First-principles data

According to r2SCAN ΔSCF on r2SCAN+rVV10 geometries, a surface Ga atom (bonded to 3 O, and to Cl of the adsorbate; 1.1 Å below the adsorbate-free surface's top heavy atom) beside reacted SiCl4 (split into Cl3Si (on O and Zn) and Cl (on Ga)) on bare amorphous InGaZnO4 (coverage 0.86 per nm²) (remark: its lab check passed, but had no case like this; one small patch, and a learned potential made the glass; other products may be lower) has a binding energy offset of the gallium 2p3/2 photoemission peak from the substrate's own peak of 0.67 eV, a Ga 2p3/2 core-level shift excluding final-state screening, relative to the same line of the substrate of 0.38 eV and a Ga 2p3/2 final-state shift vs. the substrate line of 0.29 eV.

According to PBEsol ΔSCF on r2SCAN+rVV10 geometries, a surface Ga atom (bonded to 3 N, and to Cl of the adsorbate; 0.1 Å below the adsorbate-free surface's top heavy atom; one of 3 alike) beside the adsorbed product of the step HfCl4 → HfCl3* + Cl* on bare (10-10) face of GaN (adsorbed at an areal density of 1.01/nm²) (remark: its lab check passed, but had no case like this; the product may have lower forms) has a binding energy offset of the gallium 2p3/2 photoemission peak from the substrate's own peak of 0.36 eV.